- C3GeSi4 (Amm2), Sn atom occupying a Ge lattice site (Sn(Ge)), 1 in every 4 substituted: r2SCAN+D3(BJ)-ATM DOS within ~0.4 eV of EF 0.100 states/eV per atom
- CuAl2-type RhZr2, Ni atom occupying a Rh lattice site (Ni(Rh)), 1 in every 8 substituted: DFT (LDA) DOS within ~0.4 eV of EF 1.259 states/eV per atom
- pyrite-type palladium diselenide, neutral Pd vacancy (V(Pd)), cell size N_atoms = 24: optB88-vdW DOS within ~0.4 eV of EF 0.554 states/eV per atom
- C4Hf2NbTa (P2/m): rev-vdW-DF2 DOS within ~0.4 eV of EF 0.288 states/eV per atom